compound & space group & system & method & remark & result \\
\hline
HfSiC2 & P63mc & Al substituting for Si (site 1 of 2), 8.33% Al & DD-r²SCANH & - & calculated E$_{gap}$ (HOMO-LUMO) 0.000 eV \\
ZnFePO$_5$ & P$\bar{1}$, triclinic & - & DFT-HSE06 & - & calculated E$_{gap}$ (HOMO-LUMO) 3.403 eV; largest single-site spin moment (m$_{max}$) 4.114 μB \\
Rb$_2$CdNiF$_6$ & Fm$\bar{3}$m, cubic & neutral Cu interstitial (Cu$_{i}$), 30-atom supercell & DD-r²SCANH & not the ground state & calculated E$_{gap}$ (HOMO-LUMO) 3.179 eV; total spin moment m$_s$ of the cell 5 μB; largest single-site spin moment (m$_{max}$) 1.829 μB \\
In$_2$Ga$_6$AsSb$_7$ & P1, triclinic & - & SG4 & - & calculated E$_{gap}$ (HOMO-LUMO) 0.000 eV \\